Formula & Case & Functional & Remark & Result \\
\hline
amorphous oxide of Ga and Zn in the atomic ratio 2:1 & Ga atom (bonded to 4 O; 3.65 Å from the defect) at interstitial H (charge +1; as a hydroxyl; nearest metals Ga at 2.4 Å, Zn at 2.5 Å, Zn at 2.6 Å, Ga at 2.8 Å and Ga at 3.1 Å) & LAK on r²SCAN geometries & such values missed their lab check; a learned potential made the glass & ⁷¹Ga quadrupole coupling C_Q (eQV_zz/h) -16.2 MHz \\
amorphous oxide of Ga and Zn in the atomic ratio 5:1 & Ga atom (with a share of the trapped electrons; neighbours O at 1.84, 1.97 and 1.98 Å; nearest metal Ga at 2.41 Å; 3.88 Å from the defect) at interstitial H (charge -1; as a hydroxyl; nearest metals Ga at 2.4 Å, Ga at 2.6 Å, Ga at 2.7 Å, Zn at 3.0 Å and Ga at 3.2 Å) & LAK on r²SCAN geometries & such values missed their lab check; a learned potential made the glass; metals trap two of the electrons & ⁷¹Ga quadrupole coupling C_Q (eQV_zz/h) -33.7 MHz; quadrupole asymmetry parameter η 0.51 \\
In-Ga-Zn oxide (amorphous, 1:2:1 metal atomic ratio) & Ga atom (bonded to 4 O and 1 H; to 4 O without the defect; 2.20 Å from the defect) at an O vacancy with one H 3.5 Å away (charge -1; as H on metal; the missing O was bonded to 1 In and 2 Ga; the metals nearest to the vacant site are In at 1.5 Å, Ga at 1.7 Å, In at 2.6 Å, Ga at 2.9 Å and Ga at 3.2 Å) & r²SCAN & such values missed their lab check; a learned potential made the glass; metals trap two of the electrons, and in HSE06 such forms are almost never as stable as charge +1 & ⁷¹Ga quadrupole coupling C_Q (eQV_zz/h) 27.4 MHz; quadrupole asymmetry parameter η 0.81 \\
amorphous oxide of In and Ga in the atomic ratio 2:1 & Ga atom (neighbours O at 1.84, 1.87, 1.92 and 1.97 Å; H at 1.73 Å; nearest metal In at 3.11 Å; 1.73 Å from the defect) at an O vacancy with one H 4.3 Å away (charge -1; as H on metal; the missing O was bonded to 2 In and 1 Ga; the metals nearest to the vacant site are In at 1.8 Å, In at 2.0 Å, In at 2.2 Å, In at 2.3 Å and In at 3.8 Å) & r²SCAN & such values missed their lab check; a learned potential made the glass; it may ionize in a larger cell; metals trap two of the electrons, and in HSE06 such forms are almost never as stable as charge +1 & ⁷¹Ga quadrupole coupling C_Q (eQV_zz/h) -10.5 MHz; quadrupole asymmetry parameter η 0.22 \\
amorphous In-Ga-Zn oxide (In:Ga:Zn = 1:4:1) & Ga atom (bonded to 4 O; to 5 O without the defect; 2.23 Å from the defect) at interstitial H (charge -1; as a hydroxyl; nearest metals Ga at 2.2 Å, Ga at 2.7 Å, Ga at 2.7 Å, Ga at 2.8 Å and In at 3.0 Å) & LAK on r²SCAN geometries & such values missed their lab check; a learned potential made the glass; metals trap two of the electrons, and in HSE06 such forms are almost never as stable as charge +1; includes a lasting rearrangement of the glass & ⁷¹Ga quadrupole coupling C_Q (eQV_zz/h) 11.7 MHz \\
amorphous oxide of In and Ga in the atomic ratio 1:1 & Ga atom (bonded to 4 O; 3.11 Å from the defect) at an O vacancy with one H 2.5 Å away (charge -1; as H on metal; the missing O was bonded to 3 In; the metals nearest to the vacant site are In at 1.6 Å, In at 1.9 Å, In at 2.2 Å, Ga at 3.2 Å and In at 3.5 Å) & HSE06 on r²SCAN geometries & such values missed their lab check; a learned potential made the glass; metals trap two of the electrons, and in HSE06 such forms are almost never as stable as charge +1 & ⁷¹Ga quadrupole coupling C_Q (eQV_zz/h) 15.2 MHz \\
amorphous In-Ga oxide (In:Ga = 1:5) & Ga atom (bonded to 4 O; 3.07 Å from the defect) at an O vacancy (charge 0; the missing O was bonded to 4 Ga; nearest metals Ga at 1.9 Å, Ga at 1.9 Å, Ga at 2.4 Å, Ga at 2.8 Å and Ga at 3.1 Å) & LAK on r²SCAN geometries & such values missed their lab check; a learned potential made the glass; includes a lasting rearrangement of the glass; the sign means little, as η is near 1 & ⁷¹Ga quadrupole coupling C_Q (eQV_zz/h) 19.6 MHz \\
amorphous In-Ga oxide (In:Ga = 1:2) & Ga atom (bonded to 4 O at 1.79 to 1.92 Å), defect-free, quenched sample 7 & r²SCAN with semicore states & such values missed their lab check; a learned potential made the glass & ⁷¹Ga quadrupole coupling C_Q (eQV_zz/h) 33.0 MHz \\